crystal	case	method	remark	average BEC of Ti along a [e]	mean Born charge of titanium in the b direction [e]	average Born effective charge of Ti along the c axis [e]	average BEC of Zr along a [e]	mean Born charge of zirconium in the b direction [e]	average Born effective charge of Zr along the c axis [e]
Zr-doped rutile TiO₂ (1 Zr replacing Ti in 8 formula units)	(110) film at -2% biaxial strain, space group Imm2, the ideal rutile cell's axes a ≤ b	PBEsol on r2SCAN+rVV10 geometries	not checked against measurements; for one orientation of the dopants	6.08	6.08	7.40	5.90	5.90	7.07